Calculated properties

HSE predicts that TaGaSrO₅ [No. 15] (-1.5% uniaxial deformation along [010]) has a computed direct gap Eg,dir of 5.330 eV, an energy difference ΔE with respect to the unstrained lattice of 2.137 meV per atom and an applied uniaxial stress (σ > 0 for tension) of -3.185 GPa.